Computed values

Compound	Symmetry	Functional	Calculated E_gap [eV]
C42H22O2N6S8	P-1	HSE06+D3	1.01
rhombohedral BiAlO3	R3c	G0W0 with spin-orbit coupling	3.95